Relaxed structures from a DFT study of In on Hf's site next to Ti on Hf's site in HfO2 (P21/c)

They can include metastable forms and reference structures, such as a clean host or a free molecule. Learned potentials proposed many of the starting structures, and made any amorphous part.

A periodic cell (Hf46InO96Ti, charge -1), relaxed in r2SCAN:
144
Lattice="-4.2421 10.3633 -5.2226 4.2421 10.3633 5.2226 11.0983 -5.1817 -5.2226" pbc="T T T"
Hf 7.741 7.546 -8.916
O 6.121 6.485 -8.01
O 6.645 3.903 -7.752
O 6.669 9.123 -7.725
O 8.493 6.937 -7.052
O 8.555 1.747 -7.01
O 3.365 6.916 -7.02
Hf 5.093 2.818 -6.743
Hf -0.023 7.988 -6.742
Hf 5.12 7.967 -6.743
Hf 7.325 0.227 -6.31
In 7.344 5.338 -6.301
Hf 2.194 5.404 -6.307
Hf 2.2 10.577 -6.299
Hf 7.316 10.584 -6.317
O 9.036 -0.858 -6.042
O 9.167 4.194 -6.043
O 3.908 4.319 -6.037
O -1.201 9.478 -6.01
O 3.923 9.49 -6.03
O 9.048 9.517 -6.038
O 10.864 -3.847 -5.354
O 10.823 1.411 -5.386
O 5.734 1.318 -5.343
O 0.615 6.52 -5.339
O 5.698 6.53 -5.302
O 10.852 6.515 -5.333
O 0.623 11.698 -5.328
O 5.743 11.696 -5.34
O 10.851 11.703 -5.333
O 6.195 3.801 -5.094
O 1.114 9.031 -5.089
O 6.248 9.028 -5.113
O 8.044 0.868 -4.414
O 2.918 6.041 -4.403
O 8.097 6.036 -4.372
O -2.18 11.208 -4.406
O 2.94 11.225 -4.406
O 8.056 11.23 -4.407
Hf 9.771 -0.207 -4.139
Hf 9.804 4.949 -4.118
Hf 4.663 4.977 -4.141
Hf -0.459 10.131 -4.107
Hf 4.662 10.13 -4.138
Hf 9.78 10.148 -4.134
Hf 9.777 15.336 -4.127
Hf 6.869 2.374 -3.696
Hf 11.981 2.388 -3.721
Hf 1.736 7.549 -3.676
Hf 6.892 7.528 -3.717
Hf 11.994 7.555 -3.702
Hf 1.757 12.732 -3.693
Hf 6.874 12.735 -3.699
Hf 11.997 12.748 -3.691
O 8.589 -1.703 -3.425
O 8.598 3.45 -3.419
O 3.485 3.452 -3.423
O -1.611 8.611 -3.374
O 3.471 8.642 -3.414
O 8.608 8.638 -3.426
O -1.625 13.819 -3.438
O 3.483 13.814 -3.428
O 8.586 13.824 -3.425
O 5.302 1.255 -2.722
O 10.416 1.265 -2.738
O 0.193 6.417 -2.734
O 5.307 6.436 -2.713
O 10.432 6.435 -2.716
O 0.196 11.6 -2.721
O 5.302 11.616 -2.728
O 10.453 11.618 -2.714
O 5.299 16.802 -2.724
O 5.789 -1.255 -2.49
O 0.685 3.918 -2.497
O 5.795 3.928 -2.489
O 10.907 3.925 -2.483
O 0.631 9.061 -2.456
O 5.799 9.105 -2.505
O 10.916 9.11 -2.493
O 0.68 14.285 -2.501
O 5.79 14.289 -2.497
O 2.505 1.719 -1.798
O 7.613 1.724 -1.79
O 12.723 1.738 -1.798
O 2.509 6.908 -1.795
O 7.614 6.915 -1.791
O 12.732 6.913 -1.794
O 2.494 12.085 -1.795
O 7.616 12.084 -1.803
O 2.495 17.269 -1.8
Hf -0.882 2.81 -1.524
Hf 4.216 2.818 -1.518
Hf 9.333 2.807 -1.521
Ti -0.968 8.012 -1.539
Hf 4.228 7.992 -1.528
Hf 9.339 7.993 -1.525
Hf -0.91 13.158 -1.528
Hf 4.212 13.166 -1.524
Hf 1.33 0.213 -1.088
Hf 1.291 5.431 -1.101
Hf 6.438 5.402 -1.086
Hf 11.556 5.405 -1.081
Hf 1.305 10.548 -1.08
Hf 6.439 10.578 -1.094
Hf 1.318 15.756 -1.088
O 3.037 4.329 -0.82
O 8.162 4.32 -0.81
O 13.281 4.326 -0.815
O 3.058 9.506 -0.816
O 8.163 9.497 -0.811
O 3.046 14.684 -0.819
O 4.866 6.521 -0.109
O 9.976 6.521 -0.11
O 4.873 11.698 -0.118
O 5.353 3.85 0.115
O 10.47 3.847 0.117
O 0.236 3.865 0.11
O 5.366 9.028 0.111
O 10.481 9.034 0.111
O 0.249 14.211 0.119
O 5.354 14.209 0.113
O 0.255 19.39 0.11
O 0.311 9.063 0.155
O 2.038 6.046 0.807
O 7.176 6.044 0.817
O 12.282 6.047 0.813
O 2.073 11.233 0.815
O 7.179 11.226 0.81
O 2.059 16.404 0.814
Hf 3.772 4.965 1.079
Hf 8.902 4.965 1.092
Hf 3.789 10.147 1.084
Hf 8.904 10.149 1.087
Hf 3.787 15.332 1.092
Hf 6 7.554 1.525
Hf 11.123 7.563 1.529
Hf 6.007 12.74 1.522
O 2.626 8.631 1.796
O 7.724 8.639 1.803
O 2.616 13.817 1.798
O 4.425 6.435 2.498
O 4.435 11.618 2.492
O 4.93 9.106 2.723
Hf 3.349 7.99 3.699

A periodic cell (Hf46InO96Ti, charge -2, net moment 1 μB), relaxed in r2SCAN:
144
Lattice="-4.2421 10.3633 -5.2226 4.2421 10.3633 5.2226 11.0983 -5.1817 -5.2226" pbc="T T T"
Hf 7.743 7.546 -8.916
O 6.123 6.484 -8.014
O 6.634 3.901 -7.758
O 6.667 9.13 -7.726
O 8.512 1.693 -7.036
O 3.363 6.914 -7.016
O 8.477 6.976 -7.04
Hf 5.096 2.814 -6.746
Hf -0.019 7.992 -6.745
Hf 5.122 7.963 -6.748
Hf 7.33 0.232 -6.318
In 7.373 5.33 -6.303
Hf 2.194 5.405 -6.303
Hf 2.199 10.575 -6.302
Hf 7.313 10.587 -6.312
O 9.03 -0.883 -6.025
O 3.905 4.318 -6.038
O 9.186 4.294 -6.028
O -1.187 9.501 -6.037
O 3.927 9.494 -6.035
O 9.05 9.529 -6.04
O 10.856 -3.854 -5.357
O 5.731 1.313 -5.342
O 10.837 1.326 -5.31
O 0.615 6.521 -5.339
O 5.7 6.526 -5.307
O 10.867 6.533 -5.329
O 0.629 11.705 -5.332
O 5.736 11.698 -5.33
O 10.854 11.705 -5.332
O 6.19 3.795 -5.094
O 1.118 9.027 -5.114
O 6.248 9.028 -5.115
O 8.036 0.854 -4.402
O 2.92 6.038 -4.403
O -2.179 11.222 -4.412
O 2.934 11.216 -4.402
O 8.047 11.231 -4.404
O 8.086 6.048 -4.342
Hf 9.79 4.934 -4.151
Hf 9.782 -0.202 -4.137
Hf 4.667 4.979 -4.148
Hf -0.459 10.127 -4.11
Hf 4.662 10.13 -4.139
Hf 9.78 10.153 -4.132
Hf 9.778 15.333 -4.13
Hf 6.87 2.369 -3.699
Hf 11.975 2.381 -3.721
Hf 6.89 7.531 -3.716
Hf 1.734 7.559 -3.675
Hf 11.991 7.552 -3.704
Hf 1.753 12.729 -3.693
Hf 6.869 12.737 -3.695
Hf 12.012 12.746 -3.672
O 8.588 -1.717 -3.42
O 8.592 3.442 -3.412
O 3.488 3.451 -3.426
O -1.624 8.633 -3.431
O 3.489 8.627 -3.427
O 8.606 8.644 -3.423
O -1.622 13.827 -3.438
O 3.485 13.807 -3.433
O 8.574 13.829 -3.424
O 5.3 1.254 -2.723
O 10.408 1.266 -2.71
O 0.201 6.413 -2.735
O 5.308 6.436 -2.714
O 10.433 6.441 -2.717
O 0.182 11.616 -2.721
O 5.296 11.616 -2.725
O 10.408 11.617 -2.72
O 5.299 16.802 -2.724
O 5.793 -1.253 -2.498
O 0.684 3.918 -2.492
O 5.794 3.93 -2.49
O 10.905 3.919 -2.484
O 0.695 9.103 -2.512
O 5.799 9.112 -2.502
O 10.919 9.111 -2.497
O 0.686 14.289 -2.501
O 5.784 14.29 -2.494
O 2.502 1.729 -1.797
O 7.606 1.729 -1.782
O 12.726 1.734 -1.797
O 2.512 6.913 -1.795
O 7.605 6.93 -1.776
O 12.737 6.902 -1.8
O 2.492 12.085 -1.798
O 7.606 12.092 -1.796
O 2.498 17.276 -1.798
Ti -0.92 7.998 -1.562
Hf -0.883 2.809 -1.519
Hf 4.216 2.822 -1.519
Hf 9.332 2.807 -1.521
Hf 4.227 7.993 -1.53
Hf 9.343 7.991 -1.527
Hf -0.908 13.164 -1.527
Hf 4.208 13.164 -1.524
Hf 1.329 0.214 -1.087
Hf 1.287 5.44 -1.087
Hf 6.439 5.404 -1.088
Hf 11.55 5.402 -1.091
Hf 1.296 10.542 -1.086
Hf 6.438 10.579 -1.091
Hf 1.319 15.761 -1.086
O 3.041 4.331 -0.818
O 8.162 4.326 -0.812
O 13.273 4.318 -0.816
O 3.068 9.514 -0.823
O 8.165 9.505 -0.817
O 3.049 14.684 -0.823
O 4.873 6.524 -0.11
O 9.971 6.51 -0.114
O 4.874 11.702 -0.116
O 0.246 3.845 0.111
O 10.466 3.844 0.118
O 5.359 3.851 0.114
O 5.368 9.029 0.112
O 10.467 9.014 0.113
O 0.251 14.219 0.119
O 5.353 14.21 0.116
O 0.25 19.396 0.103
O 0.341 9.06 0.16
O 7.173 6.037 0.825
O 12.279 6.042 0.808
O 2.074 6.064 0.807
O 2.083 11.24 0.813
O 7.177 11.222 0.816
O 2.065 16.402 0.803
Hf 3.78 4.966 1.08
Hf 8.901 4.965 1.092
Hf 3.785 10.146 1.084
Hf 8.908 10.147 1.083
Hf 3.789 15.333 1.096
Hf 6.001 7.556 1.525
Hf 11.128 7.56 1.527
Hf 6.007 12.742 1.525
O 2.63 8.631 1.798
O 7.729 8.631 1.793
O 2.616 13.821 1.801
O 4.431 6.437 2.5
O 4.439 11.615 2.491
O 4.935 9.105 2.722
Hf 3.351 7.992 3.701

A periodic cell (Hf46InO96Ti, charge -3, net moment 2 μB), relaxed in r2SCAN:
144
Lattice="-4.2421 10.3633 -5.2226 4.2421 10.3633 5.2226 11.0983 -5.1817 -5.2226" pbc="T T T"
Hf 7.741 7.547 -8.918
O 6.115 6.514 -8.026
O 6.588 3.96 -7.743
O 6.66 9.138 -7.726
O 8.475 1.706 -7.002
O 3.358 6.921 -7.015
O 8.481 6.97 -7.045
Hf 5.122 2.811 -6.77
Hf 5.12 7.964 -6.752
Hf -0.018 7.993 -6.747
Hf 7.302 0.243 -6.335
Hf 2.2 5.393 -6.305
In 7.33 5.356 -6.309
Hf 2.195 10.577 -6.298
Hf 7.321 10.586 -6.307
O -1.172 9.521 -6.059
O 9.032 -0.874 -6.034
O 3.907 4.325 -6.032
O 9.121 4.304 -6.002
O 3.923 9.498 -6.037
O 9.031 9.512 -6.034
O 10.855 -3.83 -5.357
O 10.778 11.659 -5.364
O 5.729 1.319 -5.306
O 10.857 1.332 -5.336
O 0.63 6.523 -5.344
O 5.693 6.536 -5.304
O 10.859 6.519 -5.327
O 0.637 11.717 -5.332
O 5.725 11.695 -5.339
O 6.191 3.794 -5.082
O 1.124 9.027 -5.111
O 6.241 9.029 -5.115
O 8.041 0.859 -4.401
O 2.925 6.035 -4.399
O -2.177 11.235 -4.422
O 2.929 11.213 -4.395
O 8.028 11.222 -4.398
O 8.074 6.054 -4.327
Hf 4.671 4.969 -4.151
Hf 9.767 -0.213 -4.137
Hf 9.777 4.957 -4.13
Hf -0.482 10.116 -4.121
Hf 4.662 10.137 -4.144
Hf 9.811 10.193 -4.12
Hf 9.804 15.298 -4.131
Hf 6.864 2.366 -3.697
Hf 11.995 2.378 -3.7
Hf 1.754 7.552 -3.697
Hf 6.895 7.551 -3.708
Hf 11.988 7.556 -3.702
Hf 1.745 12.735 -3.688
Hf 6.871 12.735 -3.693
Ti 11.931 12.736 -3.674
O 8.579 -1.708 -3.422
O 8.594 3.441 -3.417
O 3.487 3.452 -3.424
O -1.605 8.642 -3.426
O 3.494 8.622 -3.432
O 8.61 8.651 -3.417
O -1.621 13.835 -3.434
O 3.486 13.799 -3.442
O 8.546 13.832 -3.423
O 5.296 1.254 -2.712
O 10.408 1.271 -2.728
O 0.212 6.417 -2.729
O 5.308 6.437 -2.713
O 10.424 6.444 -2.713
O 0.184 11.608 -2.718
O 5.284 11.613 -2.728
O 5.301 16.801 -2.731
O 10.294 11.588 -2.646
O 5.794 -1.249 -2.498
O 0.689 3.915 -2.486
O 5.794 3.928 -2.486
O 10.903 3.928 -2.493
O 0.719 9.099 -2.497
O 5.796 9.116 -2.503
O 10.938 9.095 -2.499
O 0.685 14.295 -2.494
O 5.776 14.296 -2.501
O 2.497 1.744 -1.794
O 7.606 1.73 -1.779
O 12.718 1.738 -1.795
O 2.509 6.91 -1.794
O 7.599 6.941 -1.765
O 12.736 6.898 -1.799
O 2.493 12.087 -1.793
O 7.573 12.119 -1.78
O 2.515 17.278 -1.815
Hf -0.939 7.978 -1.568
Hf -0.887 2.812 -1.52
Hf 4.215 2.811 -1.518
Hf 9.335 2.806 -1.525
Hf 4.231 7.991 -1.531
Hf 9.342 8.001 -1.53
Hf -0.91 13.177 -1.52
Hf 4.22 13.168 -1.524
Hf 1.31 0.199 -1.086
Hf 1.321 5.401 -1.086
Hf 6.437 5.404 -1.091
Hf 11.557 5.401 -1.078
Hf 1.31 10.565 -1.085
Hf 6.441 10.59 -1.091
Hf 1.326 15.801 -1.037
O 3.058 4.332 -0.811
O 8.162 4.329 -0.824
O 13.238 4.29 -0.807
O 3.062 9.505 -0.822
O 8.165 9.518 -0.817
O 3.057 14.675 -0.839
O 4.869 6.523 -0.112
O 9.966 6.511 -0.114
O 4.865 11.696 -0.114
O 0.237 19.45 0.039
O 10.454 3.841 0.113
O 0.251 3.86 0.116
O 5.363 3.857 0.121
O 0.296 9.029 0.131
O 5.366 9.025 0.101
O 10.464 9.014 0.111
O 0.25 14.203 0.12
O 5.364 14.202 0.107
O 7.17 6.029 0.819
O 12.282 6.045 0.809
O 2.074 6.054 0.815
O 2.07 11.218 0.815
O 7.168 11.216 0.826
O 2.074 16.362 0.798
Hf 3.798 4.969 1.104
Hf 8.898 4.963 1.089
Hf 3.79 10.14 1.085
Hf 8.909 10.151 1.085
Hf 3.748 15.344 1.071
Hf 11.125 7.55 1.521
Hf 6.006 7.556 1.521
Hf 6.002 12.745 1.529
O 2.625 8.637 1.806
O 7.739 8.624 1.781
O 2.633 13.783 1.789
O 4.439 6.452 2.495
O 4.435 11.606 2.492
O 4.947 9.101 2.695
Hf 3.375 7.991 3.73
